Simulation summary

When monoclinic NbWCoAl6 (P2) is calculated with r²SCAN, the mean distance d_avg of the 14 nearest atoms from the Nb site is 2.895 Å.